Simulation summary

| Compound | Symmetry | System | Functional | Near-Fermi-level density of states (DOS, window half-width ≈ 0.2 eV) [states/eV per atom] |
|---|---|---|---|---|
| (100)-oriented HfTi2Ga2 surface | P4/mbm, #127 | film thickness 10.8 Å | rev-vdW-DF2 | 1.238 |